DFT results

formula & system & theory & remark & result \\
\hline
clean (100)-oriented TiN surface & reaction Ru(EtCp)(dmpd) → Ru(EtCp)* + dmpd* (Ru(EtCp)(dmpd) = (2,4-dimethylpentadienyl)(ethylcyclopentadienyl)ruthenium) at a full inhibitor layer of butylphosphonic acid (bound by BuPO3H2 → PC4H10O3* + ½ H2; 5.6 per nm²), less one molecule per cell,, in-plane cell area 1.78 nm², pressure of the gas 10 Pa & transition-state theory on r2SCAN+rVV10 & not checked against measurements; a surface atom is drawn up, over an unknown barrier; from a constrained structure, not a true saddle; its electronic state is in doubt; the final products' energy is unknown; with estimated vibrations & log10 of the net turnover frequency in s⁻¹ at 150 °C, neglecting competing reactions -88.6; log10 of the net turnover frequency in s⁻¹ at 250 °C, neglecting competing reactions -71.9; log10 of the net turnover frequency in s⁻¹ at 350 °C, neglecting competing reactions -60.6 \\
methylated a-SiO$_2$ slab modeling SiOCH, bearing 2.8 Si-CH$_3$ groups and 1.4 OH groups per nm² & reaction O-H* + SiH2(NEt2)2 → O-SiH2(NEt2)* + HNEt2 (SiH2(NEt2)2 = bis(diethylamino)silane), in-plane cell area 1.45 nm², pressure of the gas 10 Pa & transition-state theory on HSE06-D3(BJ)//r2SCAN+rVV10 & r2SCAN+rVV10 missed its lab check on sticking probabilities; a higher saddle may lie on the way; one patch of a glass that a learned potential made; the slab may have a lower form & log10 of the net turnover frequency in s⁻¹ at 150 °C, neglecting competing reactions 2.6; log10 of the net turnover frequency in s⁻¹ at 250 °C, neglecting competing reactions 1.5; log10 of the net turnover frequency in s⁻¹ at 350 °C, neglecting competing reactions 0.7; log10 of the net turnover frequency in s⁻¹ at 450 °C, neglecting competing reactions 0.1 \\
amorphous HfO$_2$ film surface with an areal OH density of 6.7/nm² & reaction O-H* + Hf(NMe2)4 → O-Hf(NMe2)3* + HNMe2 (Hf(NMe2)4 = tetrakis(dimethylamido)hafnium) at a full inhibitor layer of methanesulfonic acid (bound by MeSO3H + OH* → CH3SO3* + H2O; 4.2 per nm²), less one molecule per cell,, in-plane cell area 1.19 nm², pressure of the gas 10 Pa & transition-state theory on r2SCAN+rVV10 & not checked against measurements; an unconfirmed saddle; one patch of a glass that a learned potential made; the reference layer relaxed to a lower form; the separated products may be too high; with estimated vibrations & log10 of the net turnover frequency in s⁻¹ at 150 °C, neglecting competing reactions -2.6; log10 of the net turnover frequency in s⁻¹ at 250 °C, neglecting competing reactions -3.5; log10 of the net turnover frequency in s⁻¹ at 350 °C, neglecting competing reactions -4.1 \\
clean (110) surface of molybdenum & reaction [C4H9S]* + HfCl4 → Cl* + [C4H9S]HfCl3 at a full inhibitor layer of butanethiol (bound by BuSH → C4H9S* + ½ H2; 5.9 per nm²), in-plane cell area 1.54 nm², pressure of the gas 10 Pa & transition-state theory on optB88-vdW//r2SCAN+rVV10 & not checked against measurements; from a constrained structure, not a true saddle; the top may be a constrained point on the way into the layer; with estimated vibrations & log10 of the net turnover frequency in s⁻¹ at 150 °C, neglecting competing reactions -35.4; log10 of the net turnover frequency in s⁻¹ at 250 °C, neglecting competing reactions -28.7; log10 of the net turnover frequency in s⁻¹ at 350 °C, neglecting competing reactions -24.2 \\
clean (110) surface of tungsten & reaction Mo(CO)6 → Mo(CO)5* + CO* at a full inhibitor layer of methanesulfonic acid (bound by MeSO3H → CH3SO3* + ½ H2; 6.1 per nm²), in-plane cell area 1.48 nm², pressure of the gas 10 Pa & transition-state theory on optB88-vdW//r2SCAN+rVV10 & not checked against measurements; from a constrained structure, not a true saddle; the final products' energy is unknown; with estimated vibrations & log10 of the net turnover frequency in s⁻¹ at 150 °C, neglecting competing reactions -91.2; log10 of the net turnover frequency in s⁻¹ at 250 °C, neglecting competing reactions -74.2; log10 of the net turnover frequency in s⁻¹ at 350 °C, neglecting competing reactions -62.7 \\
clean (0001) surface of ruthenium & reaction Hf(NMe2)4 → C8H23HfN4* + H* (by C-H scission; Hf(NMe2)4 = tetrakis(dimethylamido)hafnium) at a full inhibitor layer of isopropanol (bound by iPrOH → C3H7O* + ½ H2; 3.8 per nm²), less one molecule per cell,, in-plane cell area 1.57 nm², pressure of the gas 10 Pa & transition-state theory on optB88-vdW//r2SCAN+rVV10 & not checked against measurements; assumes that the H is carried off; no path to this product was searched; the inhibitors move aside, over an unknown barrier; with estimated vibrations & log10 of the net turnover frequency in s⁻¹ at 150 °C, neglecting competing reactions 0.1; log10 of the net turnover frequency in s⁻¹ at 250 °C, neglecting competing reactions -1.2; log10 of the net turnover frequency in s⁻¹ at 350 °C, neglecting competing reactions -2.1 \\
Si0.5Ge0.5(100)-(2×1), with one H on each dimer atom & reaction Si-H* + PH3 → Si-PH2* + H2, 1.22 nm² cell, gas at 10 Pa & transition-state theory on rev-vdW-DF2//r2SCAN+rVV10 & this method missed its lab check on sticking probabilities; one random arrangement of the alloy; with estimated vibrations & log10 of the net turnover frequency in s⁻¹ at 150 °C, neglecting competing reactions -20.1; log10 of the net turnover frequency in s⁻¹ at 250 °C, neglecting competing reactions -16.0; log10 of the net turnover frequency in s⁻¹ at 350 °C, neglecting competing reactions -13.2; log10 of the net turnover frequency in s⁻¹ at 450 °C, neglecting competing reactions -11.2 \\
amorphous MoO$_3$ with an OH density of 4.1 nm⁻², as a model of native Mo oxide & reaction pyridine → C5H5N(H)* (in which the surface's O-H bond parts, with what it took from the surface in brackets), in-plane cell area 1.46 nm², pressure of the gas 10 Pa & transition-state theory on r2SCAN+rVV10 & this method missed its lab check on sticking probabilities; no saddle was found; one patch of a glass that a learned potential made; other bonds change too; the product can fall back, so it assumes a further step that takes 1 s & log10 of the net turnover frequency in s⁻¹ at 150 °C, neglecting competing reactions 4.5; log10 of the net turnover frequency in s⁻¹ at 250 °C, neglecting competing reactions 2.8; log10 of the net turnover frequency in s⁻¹ at 350 °C, neglecting competing reactions 0.4; log10 of the net turnover frequency in s⁻¹ at 450 °C, neglecting competing reactions -1.4 \\
Si(100) (2×1) reconstructed surface with every dimer atom capped by one H & reaction Si-H* + RuCpEt(CO)2 → Si-Et* + RuH(C5H5)(CO)2 (RuCpEt(CO)2 = dicarbonyl(cyclopentadienyl)(ethyl)ruthenium), in-plane cell area 1.18 nm², pressure of the gas 10 Pa & transition-state theory on r2SCAN+rVV10 & this method missed its lab check on sticking probabilities; a lower path may exist; with estimated vibrations & log10 of the net turnover frequency in s⁻¹ at 150 °C, neglecting competing reactions -20.0; log10 of the net turnover frequency in s⁻¹ at 250 °C, neglecting competing reactions -16.4; log10 of the net turnover frequency in s⁻¹ at 350 °C, neglecting competing reactions -13.8; log10 of the net turnover frequency in s⁻¹ at 450 °C, neglecting competing reactions -12.0 \\
amorphous Ta2O5 with 4.7 OH per nm² & reaction [C5H13O2Si]* + Ru(tmm)(CO)3 → [C5H13O2Si]Ru(tmm)(CO)2* + CO (Ru(tmm)(CO)3 = tricarbonyl(trimethylenemethane)ruthenium) at a full inhibitor layer of trimethoxy(propyl)silane (bound by Si(nPr)(OMe)3 + H* → SiC5H13O2* + CH4O; 1.6 per nm²), less one molecule per cell,, 1.27 nm² cell, gas at 10 Pa & transition-state theory on ωB97M-V//r2SCAN+rVV10 & not checked against measurements; an unconfirmed saddle; one patch of a glass that a learned potential made; the slab has a lower form; with estimated vibrations & log10 of the net turnover frequency in s⁻¹ at 150 °C, neglecting competing reactions -15.2; log10 of the net turnover frequency in s⁻¹ at 250 °C, neglecting competing reactions -12.5; log10 of the net turnover frequency in s⁻¹ at 350 °C, neglecting competing reactions -10.6 \\
clean (0001) surface of cobalt & reaction CoCp2 → Co(C5H5)* + C5H5* (CoCp2 = bis(cyclopentadienyl)cobalt) at a full inhibitor layer of aniline (bound by aniline → C6H6N* + ½ H2; 2.0 per nm²), less one molecule per cell,, in-plane cell area 1.47 nm², pressure of the gas 10 Pa & transition-state theory on optB88-vdW//r2SCAN+rVV10 & not checked against measurements; from a constrained structure, not a true saddle; with estimated vibrations & log10 of the net turnover frequency in s⁻¹ at 150 °C, neglecting competing reactions 2.7; log10 of the net turnover frequency in s⁻¹ at 250 °C, neglecting competing reactions 2.4; log10 of the net turnover frequency in s⁻¹ at 350 °C, neglecting competing reactions 1.8 \\
amorphous TiO2 with 4.1 OH per nm² & reaction O-H* + TiCl4 → O-TiCl3* + HCl at a full inhibitor layer of bis(dimethylamino)dimethylsilane (bound by SiMe2(NMe2)2 + H* → SiC4H12N* + C2H7N; 2.0 per nm²), 1.46 nm² cell, gas at 10 Pa & transition-state theory on rev-vdW-DF2//r2SCAN+rVV10 & not checked against measurements; from a constrained structure, not a true saddle; one patch of a glass that a learned potential made; the products lie above the transition state; with estimated vibrations & log10 of the net turnover frequency in s⁻¹ at 150 °C, neglecting competing reactions -2.5; log10 of the net turnover frequency in s⁻¹ at 250 °C, neglecting competing reactions -1.5; log10 of the net turnover frequency in s⁻¹ at 350 °C, neglecting competing reactions -0.9 \\